Computed values

bismuth(III) telluride (#166), +2% (0001) biaxial strain, out-of-plane dimension fixed by HSE03 → theoretical bandgap energy 0.42 eV; vs measured: unstrained Bi2Te3 (tellurobismuthite, R-3m): band gap 0.15 eV